Calculated properties

Compound & Space group & Case & Functional & Remark & Result \\
\hline
TiTaWAl & Imm2 & - & r2SCAN & - & ρ 11.16 g/cm³; mean nearest-neighbour distance 2.769 angstrom; mean separation ⟨d⟩ between tantalum and its 8 closest neighbors 2.770 angstrom \\
In4AlAs5 & R3m & - & PET-OMAD-S (machine-learned potential) & - & volume 27 Å^3/atom \\
Na2SrI4 & C2/m & - & SCAN & - & average electron effective mass 0.63 m_0 \\
Hf4PtPd & P4/mmm & -1.2% uniaxial strain along [001] & PET-OMAD-S (machine-learned potential) & without LO-TO splitting & maximum zone-center phonon frequency (no LO-TO splitting) 169 1/cm \\
ZnCd3O4 & P-43m & - & PBEsol & - & average κ_L at 300 K 10.39 W m-1 K-1; lattice thermal conductivity (κ_xx + κ_yy + κ_zz)/3 at 300 K with one isotope per element 10.75 W m-1 K-1 \\
Ge4SSe2Te & Cmmm & - & HISS & doubtful: the gap is so narrow that the bands may be inverted & average electron effective mass 0.10 m_0 \\
HfZr4S3Se7 & P3m1 & - & TASK & - & hole effective mass (harmonic mean over directions) 0.341 m_0 \\
RbLaO2 & P63/mmc & - & PBEsol & - & heat of formation -2.6 eV atom⁻¹ \\
Sr2CaTe3 & P-3m1 & - & PBEsol & - & single-crystal elastic constant C13 26.56 GPa; single-crystal elastic constant C33 58.56 GPa; single-crystal elastic constant C44 30.83 GPa; ν (Hill average) 0.246; v_L (polycrystal) 3.750 km s⁻¹; aggregate shear-wave velocity V_S 2.177 km s⁻¹ \\
BeMg3Se4 & I-42m & - & HSE06+BSE & - & refractive index at 589 nm including excitonic effects 2.430 \\
α-zirconium & - & +1.5% shear, axes [11-20] and [0001] & r2SCAN & - & density of states N(E) averaged over approximately E_F ± 0.2 eV 0.893 states/eV per atom; average electron speed at the Fermi level 3.385 10⁵ m/s; direction-averaged Drude plasma frequency 4.036 eV; ⟨ρλ⟩ (orientational average) 14.46 10⁻¹⁶ Ω m²; strain energy 0.483 meV/atom; shear stress 0.454 GPa \\
CsRb2ReO4 & I-4 & - & r2SCAN & - & volume 22 Å^3/atom \\
HfTiMnNi & P4mm & - & r²SCAN+SOC & - & density of states N(E) averaged over approximately E_F ± 0.2 eV 0.653 states/eV per atom \\
Al3PAs2 & Cmc21 & - & PBEsol & - & volume 22 Å^3/atom \\
Ti4Ta4CrMo & P-1 & biaxially strained by -2.4% in the (001) plane & PBEsol & - & density of states N(E) averaged over approximately E_F ± 0.2 eV 1.276 states/eV per atom; strain energy 15.77 meV/atom; mean in-plane normal stress in the tension-positive convention -6.556 GPa \\
Ba2ZnPb & Fm-3m & - & HSE12+SOC & - & lowest zone-center optical phonon frequency (negative if imaginary) 54.69 1/cm \\